formula	space group	method	remark	result
GaCrV₆	Pm3̄	PBEsol	-	Poisson's ratio (Hill average) 0.316; longitudinal speed of sound in a polycrystal 6.732 km/s; transverse speed of sound in a polycrystal 3.492 km/s; elastic Debye temperature 497.3 K
Pt₂NiCo₂	Amm2	r2SCAN	-	Poisson's ratio (Hill average) 0.327; longitudinal speed of sound in a polycrystal 4.858 km/s; transverse speed of sound in a polycrystal 2.462 km/s; elastic Debye temperature 351.2 K
LaRh4Hg	F-43m	MACE-MPA-0 (machine-learned potential)	-	Poisson's ratio (Hill average) 0.371; longitudinal speed of sound in a polycrystal 3.973 km/s; transverse speed of sound in a polycrystal 1.800 km/s; elastic Debye temperature 228.2 K
Sc₃MgS	Pm3̄m	HSE06	-	Poisson's ratio (Hill average) 0.212
ordered MnAl₂.₅Ga₀.₅	Cmmm	r2SCAN	-	Poisson's ratio (Hill average) 0.209; longitudinal speed of sound in a polycrystal 6.747 km/s; transverse speed of sound in a polycrystal 4.094 km/s; elastic Debye temperature 559.1 K
MnZrSr₂O₆	Fm3̄m	HSE06	not the ground state	Poisson's ratio (Hill average) 0.246; longitudinal speed of sound in a polycrystal 7.682 km/s; transverse speed of sound in a polycrystal 4.455 km/s; elastic Debye temperature 638.0 K
InCu₆O₈	Fm3̄m	HSE06	-	Poisson's ratio (Hill average) 0.372
PdTa₃	Pm3̄n	MACE-MPA-0 (machine-learned potential)	-	Poisson's ratio (Hill average) 0.347; longitudinal speed of sound in a polycrystal 4.425 km/s; transverse speed of sound in a polycrystal 2.141 km/s; elastic Debye temperature 278.4 K